r²SCAN run on AsNO (space group Cc) finished: softest optical mode frequency at q = 0 (negative if unstable) = 185.2 cm⁻¹
GGA-PBEsol run on tetragonal YPt₃P (space group P4mm, No. 99) finished: softest optical mode frequency at q = 0 (negative if unstable) = 78.67 cm⁻¹, basal-plane ρe-ph at 300 K = 32.96 micro-ohm cm, c-axis electron-phonon resistivity at 300 K = 27.38 micro-ohm cm, total EPC strength λ = 0.461, mean free path of electrons at 300 K = 5.763 nm
rVV10 run on rhombohedral SnZnSe₂ (space group R3m, No. 160), at p = 1 GPa finished: softest optical mode frequency at q = 0 (negative if unstable) = 33.76 cm⁻¹
SevenNet-0 (machine-learned potential) run on In4AsBi3 (space group P-43m) finished: softest optical mode frequency at q = 0 (negative if unstable) = 37.79 cm⁻¹
r²SCAN run on monoclinic Li₂Ga₂Se₃Te (space group C2, No. 5), (010) in-plane biaxial strain of +2%, no out-of-plane cell relaxation finished: softest optical mode frequency at q = 0 (negative if unstable) = 68.27 cm⁻¹, direction-averaged optical dielectric constant = 5.687, static refractive index n(0) averaged over directions = 2.385
GGA-PBEsol run on orthorhombic Al₄InP₃Se₃ (space group Pmm2, No. 25) finished: softest optical mode frequency at q = 0 (negative if unstable) = 44.09 cm⁻¹
rVV10 run on mitrofanovite Pt₃Te₄ (space group R-3m, No. 166) finished: softest optical mode frequency at q = 0 (negative if unstable) = 31.39 cm⁻¹
DFT-LDA run on MoSi2-type Ti2Pd (space group I4/mmm), -2.25% uniaxial strain along [100], other dimensions held finished: softest optical mode frequency at q = 0 (negative if unstable) = 166.7 cm⁻¹
MACE-MPA-0 (machine-learned potential) run on trigonal CdPbTeO₆ (space group P312, No. 149), using the CdSnTeO₆ cell parameters finished: softest optical mode frequency at q = 0 (negative if unstable) = 70.73 cm⁻¹
r²SCAN run on trigonal TiRu₂MoN₄ (space group P3m1, No. 156) finished: softest optical mode frequency at q = 0 (negative if unstable) = -127.2 cm⁻¹
PET-OMat-S (machine-learned potential) run on FeGa2Si (space group P63/mmc), -2.4% biaxial strain in the (0001) plane finished: softest optical mode frequency at q = 0 (negative if unstable) = 101.7 cm⁻¹
optPBE-vdW run on cubic BaMgIn₂ (space group Fm-3m, No. 225) finished: softest optical mode frequency at q = 0 (negative if unstable) = 64.49 cm⁻¹
r²SCAN run on Hg4S3Se (space group Pmm2) finished: softest optical mode frequency at q = 0 (negative if unstable) = 16.20 cm⁻¹
r²SCAN run on orthorhombic K₂PtS₂ (space group Immm, No. 71), (010) plane strained biaxially by +2% finished: softest optical mode frequency at q = 0 (negative if unstable) = 86.66 cm⁻¹, direction-averaged optical dielectric constant = 5.013, static refractive index n(0) averaged over directions = 2.239
PBEsol0 run on ottemannite (Sn₂S₃) (space group Pnma, No. 62) finished: softest optical mode frequency at q = 0 (negative if unstable) = 30.96 cm⁻¹
PET-OMat-S (machine-learned potential) run on tetragonal Mg₆CuAg (space group I4/mmm, No. 139) finished: softest optical mode frequency at q = 0 (negative if unstable) = 60.51 cm⁻¹
PET-OMAD-S (machine-learned potential) run on trigonal InAl₅As₃Sb₃ (space group P3m1, No. 156) finished: softest optical mode frequency at q = 0 (negative if unstable) = 31.75 cm⁻¹, orientation-averaged phonon thermal conductivity at 300 K = 17.61 W m⁻¹ K⁻¹, phonon thermal conductivity κph in the plane normal to c at 300 K = 20.31 W m⁻¹ K⁻¹, c-axis component of the lattice thermal conductivity tensor at 300 K = 12.21 W m⁻¹ K⁻¹, κl,avg (300 K, no isotope scattering) = 17.77 W m⁻¹ K⁻¹
GGA-PBEsol run on tetragonal CaSc₂Rh₃ (space group P4/mmm, No. 123), using the CaSc₂Pt₃ cell parameters finished: softest optical mode frequency at q = 0 (negative if unstable) = 70.11 cm⁻¹
MACE-MPA-0+D3(BJ) (machine-learned potential) run on Ba2HfZrO6 (space group Fm-3m), -3% biaxial strain in the (001) plane finished: softest optical mode frequency at q = 0 (negative if unstable) = -117.9 cm⁻¹
PET-OMat-S (machine-learned potential) run on CaZn5P4 (space group P-3m1) finished: softest optical mode frequency at q = 0 (negative if unstable) = -28.95 cm⁻¹
HSE run on orthorhombic Si₂Ge₃C (space group Imm2, No. 44), at p = 20 GPa finished: softest optical mode frequency at q = 0 (negative if unstable) = 62.39 cm⁻¹
GGA-PBEsol run on rhombohedral InBNP (space group R3m, No. 160), at p = 10 GPa finished: softest optical mode frequency at q = 0 (negative if unstable) = 133.6 cm⁻¹, orientation-averaged phonon thermal conductivity at 300 K = 90.26 W m⁻¹ K⁻¹, phonon thermal conductivity κph in the plane normal to c at 300 K = 106.1 W m⁻¹ K⁻¹, c-axis component of the lattice thermal conductivity tensor at 300 K = 58.59 W m⁻¹ K⁻¹, κl,avg (300 K, no isotope scattering) = 92.30 W m⁻¹ K⁻¹
PET-OMat-S (machine-learned potential) run on cubic Ni₃AgN (space group Pm-3m, No. 221), (001) plane strained biaxially by +3% finished: softest optical mode frequency at q = 0 (negative if unstable) = 123.0 cm⁻¹
r²SCAN+D3(BJ) run on chalcopyrite CuBSe₂, (001) plane strained biaxially by +1% finished: softest optical mode frequency at q = 0 (negative if unstable) = 75.89 cm⁻¹, direction-averaged optical dielectric constant = 8.795, static refractive index n(0) averaged over directions = 2.966